Relaxed structures from a DFT study of interstitial C at the threading mixed (a+c) dislocation in AlN (P63mc)

They can include metastable forms and reference structures, such as a clean host or a free molecule. Learned potentials proposed many of the starting structures, and made any amorphous part.

The defect in the dipole's cell (Al336CN336, charge -2), relaxed in r2SCAN:
673
Lattice="18.421 -18.8895 1.8583 18.7425 18.8895 -2.6399 0 0 9.9566" pbc="T T T"
N 16.717 11.735 -1.486
N 22.893 11.658 -1.539
Al 27.488 7.237 -1.38
N 19.831 11.706 -1.424
Al 25.936 9.853 -1.253
N 21.581 14.382 -1.277
Al 13.488 9.957 -1.185
N 18.533 14.44 -1.25
N 15.522 14.47 -1.241
Al 24.44 7.204 -1.068
Al 26.08 4.569 -1.03
Al 15.108 7.215 -1.011
Al 16.652 9.929 -0.953
Al 22.873 9.874 -0.993
Al 24.459 12.521 -1.01
N 20.422 17.114 -0.97
N 17.36 17.203 -0.963
Al 18.26 7.223 -0.889
Al 21.369 7.207 -0.908
Al 19.781 9.906 -0.892
Al 15.155 12.66 -0.932
Al 27.896 2.008 -0.808
Al 16.836 4.525 -0.802
Al 19.963 4.525 -0.77
Al 23.045 4.519 -0.839
Al 18.294 12.625 -0.802
Al 21.403 12.578 -0.82
Al 34.505 1.077 -0.662
Al 31.353 1.311 -0.727
Al 24.849 1.842 -0.681
Al 29.605 -0.546 -0.553
Al 18.681 1.829 -0.58
Al 21.77 1.823 -0.606
Al 20.099 15.3 -0.57
Al 17.05 15.376 -0.567
Al 26.664 -0.823 -0.419
Al 18.939 18.039 -0.271
N 31.917 4.731 -0.231
Al 9.442 0.454 -0.068
Al 33.427 3.738 -0.075
Al 28.535 -3.523 0.044
N 7.095 4.407 -0.018
Al 6.554 0.779 0.058
Al 3.498 0.875 0.064
Al 13.175 -3.676 0.247
N 8.829 7.079 0.291
Al 5.429 3.537 0.388
N 29.012 4.631 0.386
N 10.39 9.881 0.43
Al 30.269 -6.192 0.467
N 10.376 4.26 0.476
N 27.451 7.243 0.502
N 8.718 -4.669 0.645
Al 8.62 3.43 0.6
N 11.963 7.103 0.638
N 25.9 9.878 0.632
Al 11.763 -6.371 0.726
Al 7.189 6.2 0.695
N 13.513 9.934 0.736
N 7.17 -7.278 0.805
Al 30.601 3.829 0.768
N 24.421 7.208 0.82
Al 32.442 -3.283 0.903
N 26.068 4.553 0.852
Al 29.035 6.384 0.935
N 15.126 7.194 0.903
N 22.852 9.89 0.9
N 24.413 12.56 0.879
Al 10.252 -9.02 0.999
Al 10.271 -3.879 1.014
N 13.679 4.41 0.958
Al 10.362 6.119 1.032
N 18.271 7.214 1.016
N 21.369 7.205 0.989
N 16.664 9.927 0.958
N 19.778 9.914 1.009
N 15.148 12.644 0.963
N 32.78 -1.39 1.057
N 27.922 1.945 1.084
N 16.856 4.501 1.106
N 19.978 4.512 1.131
N 23.051 4.509 1.055
Al 27.475 8.998 1.065
N 18.279 12.639 1.106
N 21.373 12.603 1.078
Al 8.74 -6.418 1.218
N 5.829 -4.577 1.176
N 34.528 1.134 1.248
N 31.369 1.493 1.178
N 24.864 1.821 1.218
Al 11.933 8.969 1.17
N 29.592 -0.565 1.315
N 12.501 1.613 1.33
N 15.605 1.768 1.314
N 18.7 1.808 1.322
N 21.787 1.807 1.295
Al 25.994 6.336 1.329
Al 13.502 11.784 1.32
N 20.035 15.335 1.332
N 16.95 15.411 1.319
Al 27.654 3.736 1.41
Al 13.556 6.262 1.408
Al 15.068 9.033 1.445
Al 24.409 8.981 1.385
N 7.801 -1.971 1.506
N 20.518 -0.9 1.528
N 23.6 -0.899 1.504
N 26.673 -0.846 1.479
Al 12.16 3.443 1.537
Al 22.905 11.654 1.549
N 4.742 -1.833 1.61
N 11.32 -1.329 1.639
N 14.35 -0.989 1.64
N 17.434 -0.909 1.57
Al 24.63 3.629 1.645
Al 16.713 6.325 1.592
Al 19.841 6.319 1.635
Al 22.934 6.306 1.552
Al 18.216 9.023 1.58
Al 21.329 8.996 1.559
Al 16.68 11.737 1.596
Al 15.263 14.477 1.592
N 18.893 18.08 1.627
N 22.328 -14.385 1.711
N 19.222 -14.317 1.73
Al 7.386 -3.751 1.739
N 22.32 -3.612 1.722
Al 34.372 -0.683 1.658
Al 15.323 3.591 1.715
Al 19.816 11.702 1.651
N 19.231 -3.603 1.754
N 25.437 -3.594 1.769
Al 31.352 -0.447 1.754
N 9.415 0.485 1.795
Al 18.454 3.623 1.774
Al 21.556 3.616 1.753
N 33.405 3.825 1.796
Al 18.445 14.417 1.839
Al 21.544 14.363 1.81
Al 18.842 -17.951 1.944
N 16.17 -14.238 1.898
N 20.934 -11.678 1.874
N 24.075 -11.743 1.924
N 22.541 -9.019 1.928
N 20.927 -6.309 1.871
N 24.044 -6.324 1.894
N 16.167 -3.623 1.871
N 6.564 0.819 1.948
Al 23.375 0.918 1.931
Al 26.473 0.986 1.859
Al 29.523 1.317 1.872
N 17.842 -11.625 1.985
N 19.428 -8.98 1.964
N 25.681 -9.043 2.036
N 17.838 -6.294 1.968
N 27.191 -6.282 2.041
Al 4.403 -3.641 1.988
N 28.619 -3.483 1.952
Al 14.127 0.842 2.012
N 3.521 0.906 1.964
Al 17.198 0.907 1.991
Al 20.283 0.914 1.972
Al 33.03 2.053 2.024
N 16.346 -8.959 2.147
N 13.149 -3.752 2.113
Al 20.377 17.088 2.107
Al 17.316 17.163 2.134
Al 20.734 -15.287 2.216
N 14.775 -6.329 2.199
Al 19.015 -1.792 2.208
Al 22.101 -1.795 2.174
Al 25.2 -1.766 2.172
Al 28.312 -1.647 2.162
Al 11.174 0.525 2.181
Al 17.674 -15.225 2.302
N 14.78 -11.575 2.273
Al 15.945 -1.814 2.288
Al 9.489 -1.486 2.341
Al 6.35 -1.017 2.285
Al 3.258 -0.915 2.34
N 5.453 3.572 2.295
Al 22.47 -12.616 2.424
N 30.379 -6.177 2.401
Al 20.801 -4.5 2.372
Al 23.911 -4.499 2.378
Al 12.899 -1.963 2.404
Al 19.375 -12.567 2.458
Al 20.978 -9.897 2.512
Al 24.095 -9.935 2.545
N 13.266 -8.96 2.472
Al 19.398 -7.19 2.528
Al 22.494 -7.21 2.484
Al 17.734 -4.494 2.459
Al 27.083 -4.431 2.489
N 8.635 3.435 2.491
Al 17.899 -9.865 2.631
Al 25.631 -7.204 2.567
N 11.712 -6.336 2.604
N 30.449 3.721 2.55
N 7.213 6.215 2.603
Al 16.32 -12.515 2.661
N 11.728 -11.586 2.702
Al 27.233 -9.962 2.731
Al 16.343 -7.189 2.706
Al 14.715 -4.543 2.665
Al 8.193 1.594 2.652
Al 5.112 1.745 2.658
Al 2.033 1.815 2.663
Al 28.777 -7.137 2.806
N 10.145 -3.658 2.784
N 32.17 -3.436 2.826
N 28.97 6.347 2.817
Al 14.843 -9.836 2.903
N 10.203 -8.992 2.88
Al 30.432 -4.303 2.917
Al 31.968 4.638 2.861
N 27.426 8.974 2.949
Al 13.294 -7.201 3.029
Al 7.094 4.371 3.045
N 10.415 6.116 2.954
Al 13.308 -12.457 3.084
N 8.687 -6.362 3.097
Al 11.703 -4.551 3.117
N 11.967 8.952 3.087
N 25.936 6.305 3.215
N 13.537 11.786 3.237
Al 11.787 -9.852 3.294
N 27.548 3.661 3.279
N 13.585 6.243 3.318
Al 8.797 7.075 3.35
N 24.371 8.965 3.274
N 12.144 3.45 3.43
N 22.892 6.284 3.447
N 15.09 9.024 3.357
N 22.89 11.66 3.44
Al 10.26 -7.25 3.469
N 34.312 -0.682 3.517
N 24.561 3.591 3.539
Al 29.14 4.584 3.52
N 16.711 6.308 3.498
N 19.817 6.302 3.536
N 18.217 9.02 3.484
N 21.31 8.99 3.456
Al 10.359 9.89 3.482
N 16.702 11.752 3.508
N 15.303 14.495 3.52
N 7.286 -3.665 3.605
N 31.342 -0.46 3.605
N 15.303 3.567 3.621
Al 10.418 4.295 3.56
Al 27.502 7.218 3.598
N 19.824 11.712 3.553
N 29.466 1.241 3.736
N 18.42 3.596 3.678
N 21.507 3.585 3.652
Al 11.946 7.128 3.699
Al 25.94 9.846 3.725
N 18.463 14.442 3.738
N 21.557 14.385 3.704
N 18.866 -17.915 3.849
Al 8.835 -4.628 3.764
N 23.317 0.88 3.831
N 26.406 0.937 3.762
Al 13.488 9.958 3.808
Al 7.217 -7.264 3.903
N 4.333 -3.596 3.88
Al 32.701 -1.562 3.948
N 14.101 0.806 3.908
N 17.161 0.873 3.89
N 20.236 0.88 3.872
N 33.026 2.085 3.889
Al 24.444 7.202 3.911
Al 13.656 4.46 4.019
Al 26.092 4.564 3.951
Al 15.108 7.217 3.968
Al 16.645 9.937 4.029
Al 22.874 9.874 3.986
Al 24.458 12.519 3.969
Al 15.124 12.695 4.021
N 20.397 17.117 4.007
N 17.315 17.198 4.029
N 20.754 -15.256 4.118
N 18.971 -1.826 4.106
N 22.056 -1.829 4.074
N 25.156 -1.806 4.073
N 28.268 -1.702 4.063
N 11.156 0.555 4.056
Al 23.048 4.52 4.14
Al 18.258 7.226 4.09
Al 21.37 7.208 4.071
Al 19.78 9.909 4.086
N 17.685 -15.184 4.196
N 15.903 -1.853 4.184
N 9.43 -1.378 4.242
N 6.295 -0.962 4.187
N 3.206 -0.869 4.239
Al 31.343 1.342 4.248
Al 27.885 1.996 4.208
Al 16.836 4.526 4.177
Al 19.963 4.526 4.208
Al 18.287 12.624 4.185
Al 21.398 12.578 4.16
N 22.48 -12.594 4.325
Al 5.834 -4.599 4.274
N 20.764 -4.524 4.27
N 23.878 -4.528 4.281
N 12.879 -2.018 4.283
Al 34.479 1.04 4.341
Al 24.846 1.843 4.3
N 19.374 -12.542 4.354
N 20.968 -9.889 4.411
N 19.368 -7.199 4.423
N 22.475 -7.222 4.387
N 17.688 -4.523 4.351
N 27.043 -4.481 4.39
Al 29.64 -0.541 4.443
Al 12.502 1.683 4.4
Al 15.59 1.802 4.388
Al 18.681 1.829 4.398
Al 21.769 1.823 4.373
Al 20.062 15.303 4.404
Al 16.917 15.371 4.356
N 16.306 -12.484 4.546
N 17.876 -9.855 4.522
N 24.097 -9.935 4.451
N 25.62 -7.229 4.479
N 14.652 -4.578 4.549
N 8.143 1.656 4.543
Al 17.383 -16.988 4.583
N 27.25 -9.98 4.643
N 16.297 -7.2 4.594
Al 7.744 -2.044 4.606
Al 17.421 -0.884 4.648
Al 20.503 -0.882 4.605
Al 23.589 -0.88 4.581
Al 26.673 -0.818 4.56
N 5.074 1.79 4.557
N 1.994 1.857 4.562
N 28.782 -7.175 4.716
Al 4.702 -1.865 4.689
Al 11.289 -1.21 4.736
Al 14.337 -0.945 4.717
N 31.869 4.704 4.719
Al 18.902 18.034 4.71
Al 19.252 -14.352 4.817
Al 22.344 -14.414 4.786
N 14.802 -9.839 4.788
N 30.322 -4.322 4.812
Al 19.221 -3.586 4.833
Al 22.306 -3.596 4.795
Al 25.422 -3.578 4.829
N 13.235 -7.227 4.913
Al 20.921 -6.298 4.949
Al 9.441 0.454 4.911
Al 33.402 3.737 4.903
Al 16.217 -14.284 4.996
N 13.259 -12.466 4.955
Al 24.067 -11.753 4.993
Al 20.945 -11.691 4.953
Al 19.437 -8.979 5.046
Al 22.535 -9.016 5.002
Al 24.029 -6.311 4.966
N 11.617 -4.631 4.985
Al 16.167 -3.598 4.957
Al 28.587 -3.501 4.983
Al 6.552 0.778 5.036
Al 3.494 0.874 5.044
N 7.092 4.403 4.959
Al 17.872 -11.643 5.072
Al 25.658 -9.04 5.103
Al 17.843 -6.284 5.052
Al 27.157 -6.268 5.117
N 11.738 -9.872 5.175
Al 16.369 -8.964 5.237
Al 13.175 -3.677 5.225
N 10.202 -7.279 5.349
Al 14.795 -6.313 5.294
N 8.823 7.068 5.265
Al 14.828 -11.61 5.373
Al 30.313 -6.167 5.437
Al 5.426 3.535 5.366
N 29.053 4.57 5.38
N 10.37 9.846 5.391
N 10.376 4.258 5.453
N 27.459 7.225 5.475
Al 13.307 -8.981 5.567
N 8.715 -4.671 5.625
Al 8.618 3.429 5.577
N 11.964 7.104 5.616
N 25.904 9.871 5.609
Al 11.763 -6.373 5.705
Al 7.185 6.193 5.671
N 13.513 9.953 5.723
Al 11.79 -11.627 5.809
N 7.17 -7.281 5.785
N 32.708 -1.618 5.806
Al 30.63 3.693 5.847
N 26.086 4.535 5.833
N 24.428 7.201 5.799
Al 32.105 -3.53 5.858
N 13.679 4.411 5.936
Al 29.043 6.342 5.902
N 15.125 7.2 5.881
N 16.655 9.944 5.935
N 22.855 9.886 5.878
N 24.415 12.556 5.856
Al 10.255 -9.026 5.979
Al 10.269 -3.883 5.992
N 31.229 1.845 6.03
N 23.056 4.506 6.033
Al 10.361 6.118 6.009
N 18.269 7.219 5.994
N 21.371 7.204 5.967
Al 27.479 8.983 6.039
N 19.778 9.914 5.986
N 15.139 12.756 5.952
N 27.949 1.889 6.096
N 16.856 4.503 6.085
N 19.978 4.513 6.109
Al 11.929 8.972 6.147
N 18.286 12.639 6.088
N 21.375 12.601 6.057
Al 8.741 -6.421 6.197
N 5.821 -4.577 6.155
N 34.44 1.098 6.235
N 24.867 1.815 6.199
N 29.643 -0.659 6.323
N 12.5 1.613 6.308
N 15.605 1.769 6.292
N 18.699 1.809 6.3
N 21.787 1.806 6.273
Al 26.003 6.323 6.305
Al 13.473 11.836 6.293
N 20.05 15.338 6.302
N 16.977 15.404 6.268
Al 27.676 3.695 6.391
Al 13.556 6.264 6.385
Al 15.064 9.042 6.424
Al 24.413 8.976 6.362
N 17.342 -16.957 6.479
N 7.797 -1.972 6.484
N 17.433 -0.909 6.548
N 20.514 -0.9 6.505
N 23.592 -0.9 6.481
N 26.659 -0.861 6.457
Al 12.16 3.444 6.515
Al 22.937 6.304 6.529
Al 21.329 8.995 6.537
Al 22.908 11.651 6.527
N 4.732 -1.833 6.589
N 11.32 -1.329 6.618
N 14.349 -0.989 6.619
Al 34.218 -0.761 6.565
Al 24.637 3.624 6.623
Al 16.712 6.327 6.57
Al 19.84 6.321 6.613
Al 18.212 9.031 6.557
Al 19.819 11.699 6.633
Al 16.668 11.761 6.564
N 18.904 18.083 6.605
N 22.324 -14.387 6.689
N 19.215 -14.321 6.711
Al 7.381 -3.752 6.717
N 19.225 -3.603 6.731
N 22.305 -3.614 6.697
N 25.391 -3.605 6.732
Al 15.323 3.591 6.693
Al 21.558 3.616 6.731
N 20.921 -6.311 6.85
N 16.165 -3.624 6.849
N 9.414 0.484 6.773
Al 26.476 0.969 6.843
Al 29.614 1.186 6.824
Al 18.454 3.624 6.752
N 33.39 3.838 6.78
Al 18.471 14.422 6.799
Al 21.553 14.363 6.784
Al 15.376 14.536 6.804
Al 18.836 -17.956 6.93
N 16.16 -14.242 6.878
N 20.931 -11.68 6.852
N 24.071 -11.748 6.902
N 19.424 -8.981 6.942
N 22.535 -9.023 6.905
N 17.834 -6.295 6.946
N 24.031 -6.331 6.873
N 28.463 -3.551 6.856
N 6.56 0.817 6.926
N 3.509 0.905 6.942
Al 20.282 0.914 6.95
Al 23.374 0.917 6.909
N 17.837 -11.627 6.963
N 25.67 -9.057 7.013
N 27.155 -6.31 7.027
Al 4.391 -3.642 6.966
Al 31.206 -1.383 7.003
Al 14.127 0.842 6.99
Al 17.197 0.908 6.969
Al 32.933 2.058 6.977
N 16.341 -8.962 7.125
N 13.149 -3.752 7.091
Al 25.181 -1.776 7.147
Al 28.263 -1.706 7.131
Al 20.384 17.088 7.082
Al 17.321 17.172 7.08
Al 20.729 -15.288 7.196
N 14.773 -6.331 7.178
Al 19.012 -1.792 7.186
Al 22.093 -1.796 7.151
Al 11.173 0.525 7.159
Al 17.663 -15.232 7.282
N 14.771 -11.585 7.254
N 30.294 -6.278 7.323
Al 15.944 -1.814 7.266
Al 9.487 -1.487 7.318
Al 6.345 -1.018 7.263
Al 3.244 -0.917 7.318
N 5.448 3.57 7.273
Al 19.37 -12.57 7.437
Al 22.466 -12.619 7.402
Al 17.73 -4.495 7.437
Al 20.791 -4.501 7.35
Al 23.881 -4.506 7.356
Al 12.898 -1.963 7.382
Al 20.973 -9.9 7.491
Al 24.087 -9.943 7.524
N 13.262 -8.963 7.45
Al 19.394 -7.192 7.506
Al 22.485 -7.216 7.464
Al 26.981 -4.459 7.47
N 8.632 3.432 7.467
Al 16.315 -12.519 7.641
Al 17.896 -9.868 7.609
Al 25.606 -7.225 7.554
N 11.711 -6.338 7.583
Al 14.714 -4.544 7.643
C 31.462 -3.251 7.633
Al 8.19 1.593 7.63
Al 5.106 1.743 7.636
Al 2.017 1.812 7.64
N 30.446 3.829 7.64
N 7.209 6.208 7.58
N 11.724 -11.594 7.684
Al 27.221 -9.982 7.706
Al 16.34 -7.191 7.684
Al 28.739 -7.203 7.791
N 10.145 -3.658 7.761
N 28.948 6.387 7.783
N 8.819 8.887 7.764
Al 14.838 -9.843 7.881
N 10.203 -8.996 7.858
Al 30.03 -4.43 7.853
Al 31.978 4.689 7.859
N 10.414 6.111 7.932
N 27.42 8.985 7.925
Al 13.292 -7.204 8.008
Al 7.092 4.367 8.023
Al 13.294 -12.49 8.053
N 8.688 -6.364 8.075
Al 11.703 -4.552 8.095
N 11.965 8.941 8.065
N 25.932 6.309 8.194
N 13.533 11.795 8.215
Al 11.785 -9.86 8.274
N 27.535 3.669 8.255
N 13.586 6.24 8.296
Al 8.793 7.065 8.33
N 15.092 9.022 8.335
N 24.37 8.966 8.252
Al 10.26 -7.253 8.448
N 12.144 3.448 8.408
N 22.89 6.283 8.425
N 21.311 8.988 8.433
N 34.334 -0.633 8.474
N 24.556 3.589 8.516
Al 10.418 4.292 8.539
Al 29.09 4.646 8.487
N 16.711 6.306 8.476
N 19.817 6.3 8.513
N 18.221 9.015 8.46
Al 10.347 9.859 8.471
N 7.288 -3.666 8.582
N 31.364 -0.469 8.635
N 15.303 3.566 8.599
N 21.505 3.585 8.63
Al 8.837 -4.63 8.741
N 26.411 0.934 8.743
N 29.496 1.248 8.713
N 18.419 3.596 8.656
Al 11.947 7.122 8.676
N 18.84 -17.921 8.829
N 32.427 -3.156 8.828
N 23.317 0.88 8.81
Al 7.22 -7.269 8.88
N 4.339 -3.597 8.857
N 14.101 0.806 8.886
N 17.161 0.873 8.868
N 20.235 0.881 8.85
N 33.009 2.094 8.875
N 28.245 -1.725 9.03
N 11.156 0.555 9.034
Al 13.656 4.458 8.998
N 20.747 -15.26 9.096
N 18.969 -1.825 9.085
N 22.051 -1.828 9.053
N 25.144 -1.807 9.051
N 17.669 -15.196 9.172
N 20.757 -4.524 9.249
N 15.902 -1.853 9.162
N 9.431 -1.379 9.219
Al 32.805 -1.379 9.171
N 6.297 -0.963 9.165
N 3.211 -0.869 9.216
N 22.478 -12.596 9.304
N 19.372 -12.546 9.332
Al 5.839 -4.601 9.251
N 17.686 -4.521 9.329
N 23.858 -4.529 9.262
N 12.88 -2.017 9.26
N 20.967 -9.891 9.39
N 24.094 -9.939 9.43
N 19.367 -7.199 9.402
N 22.472 -7.224 9.366
N 26.973 -4.481 9.384
Al 12.502 1.682 9.378
Al 15.59 1.802 9.367
Al 17.335 -17.007 9.546
N 16.307 -12.482 9.525
N 17.876 -9.854 9.5
N 25.611 -7.238 9.463
N 14.652 -4.576 9.527
N 8.144 1.657 9.521
N 5.077 1.791 9.535
N 1.999 1.859 9.538
N 16.298 -7.197 9.572
Al 7.746 -2.045 9.583
Al 17.42 -0.884 9.626
Al 20.501 -0.881 9.584
Al 23.584 -0.879 9.56
N 28.751 -7.254 9.705
N 29.978 -4.56 9.703
Al 4.706 -1.866 9.665
Al 11.29 -1.21 9.713
Al 14.337 -0.944 9.695
Al 19.242 -14.359 9.792
Al 22.34 -14.416 9.764
N 14.805 -9.828 9.765
Al 19.219 -3.585 9.812
Al 22.296 -3.595 9.776
Al 25.391 -3.574 9.821
N 13.265 -12.437 9.93
Al 20.943 -11.694 9.931
N 13.236 -7.223 9.891
Al 20.92 -6.298 9.928
Al 24.027 -6.312 9.946
Al 16.167 -3.597 9.935
Al 16.211 -14.285 9.969
Al 24.066 -11.756 9.972
Al 19.438 -8.98 10.024
Al 22.534 -9.018 9.981
Al 17.844 -6.282 10.031
N 11.618 -4.628 9.963
Al 17.873 -11.643 10.051
Al 25.659 -9.044 10.082
Al 27.164 -6.272 10.085
N 11.738 -9.86 10.155
Al 16.372 -8.959 10.214
Al 14.834 -11.596 10.345
N 10.202 -7.275 10.327
Al 14.796 -6.311 10.272
Al 13.308 -8.976 10.545
Al 11.783 -11.616 10.778
N 17.356 -16.94 11.443
